r2SCAN run on amorphous In-Zn-O with In:Zn = 5:1, O atom (bonded to 3 In and 1 Zn; 2.94 Å from the defect) at interstitial H (charge +1; as a hydroxyl; nearest metals In at 2.6 Å, In at 2.8 Å, In at 2.9 Å, In at 2.9 Å and In at 3.1 Å) (remark: not checked against measurements; a learned potential made the glass; without the cell's charged background, about 0.2 eV higher per unit of positive charge; with the core hole its sign may differ) finished: initial-state O 1s core-level binding energy shift relative to the O average in the defect-free film = -0.09 eV, O 1s BE shift (initial state only, same atom, defective minus pristine) = -0.12 eV
PBE0-D3(BJ)//ωB97X-D3(BJ) run on the gas-phase dissociative ionization e⁻ + MnCp(CO)(NH3) → MnCp(CO)⁺ + NH3 + 2 e⁻ (remark: not checked against measurements; a ground state's spin is unsure) finished: thermochemical threshold at 0 K = 6.64 eV
r²SCAN ΔSCF on r²SCAN+rVV10 geometries run on bare Ir(111), O atom (in CO; bonded to C) of the adsorbed product of the step CCTBA → CO* + C11H10Co2O5* (CCTBA dissociates at its Co-C bond), coverage 0.98 per nm² (remark: not checked against measurements; the product may have lower forms) finished: ΔEB(O 1s) + Φ(adsorbate-free surface), relative to gaseous Co2(CO)6(HC≡CtBu), O bonded to C = -3.90 eV, initial-state part of the O 1s shift (relative to O bonded to C in gaseous CCTBA, after adding the adsorbate-free surface's work function) = -0.88 eV, final-state (screening) part of the O 1s shift (relative to O bonded to C in gaseous CCTBA, after adding the adsorbate-free surface's work function) = -3.02 eV
HSE06 run on triclinic Ge₄SeS₃ (P1̄), arsenic on the sulfur site (As(S)), alloy with ordered site occupancy, 2i crystallographic site with 3 adjacent germanium atoms, 2.44 Å away on average finished: r_min(As–Se), charge state q = +1 = 2.48 Å, distance of the As atom from the lattice site, charge +1 = 0.62 Å, r_min(As–Ge), charge state q = 0 = 2.48 Å, distance of the As atom from the lattice site, charge 0 = 0.19 Å, r_min(As–Ge), charge state q = -1 = 2.51 Å, distance of the As atom from the lattice site, charge -1 = 0.21 Å
G0W0@ωB97X-D3(BJ)//ωB97X-D3(BJ) run on gaseous Se(SH)2, name: bis(sulfanyl)selenium finished: vertical ionization energy from occupied level 1 (counted from the HOMO, degenerate levels as one) = 9.4 eV, vertical ionization energy from occupied level 2 (counted from the HOMO, degenerate levels as one) = 9.8 eV, vertical ionization energy from occupied level 3 (counted from the HOMO, degenerate levels as one) = 10.1 eV, vertical ionization energy from occupied level 4 (counted from the HOMO, degenerate levels as one) = 12.4 eV, vertical ionization energy from occupied level 5 (counted from the HOMO, degenerate levels as one) = 12.9 eV, vertical ionization energy from occupied level 6 (counted from the HOMO, degenerate levels as one) = 14.1 eV
LAK on r²SCAN geometries run on amorphous Ga-Zn-O with Ga:Zn = 1:1, O atom (bonded to 1 Ga and 3 Zn; 3.26 Å from the defect) at an O vacancy holding two H (charge 0; as two H on metals; the missing O was bonded to 2 Ga and 1 Zn; nearest metals Ga at 1.7 Å, Ga at 2.0 Å, Zn at 2.4 Å, Zn at 3.0 Å and Zn at 3.3 Å) (remark: such values missed their lab check; a learned potential made the glass) finished: C_Q (e²qQ/h) of ¹⁷O = -2.63 MHz
r²SCAN on r²SCAN+rVV10 geometries run on 2H-MoS2 (P63/mmc) with O on 6.25% of the S sites (2.3×10²¹ cm⁻³), bulk layered crystal, periodic array of neutral dopants, at the undoped r2SCAN+rVV10 lattice, no spin-orbit coupling (remark: the same calculation in HSE06 missed its lab check; other states lie between the host-like edges) finished: computed bandgap shift upon doping, measured between the host-like band edges = 0.003 eV
r2SCAN run on amorphous Ga-Zn-O with Ga:Zn = 2:1, O atom (bonded to 3 Ga; 2.25 Å from the defect) at interstitial H (charge -1; as a hydroxyl; nearest metals Ga at 2.4 Å, Zn at 2.5 Å, Zn at 2.7 Å, Ga at 3.2 Å and Ga at 3.2 Å) (remark: such values missed their lab check; a learned potential made the glass; metals trap two of the electrons) finished: C_Q (e²qQ/h) of ¹⁷O = 5.82 MHz, quadrupole asymmetry parameter η = 0.31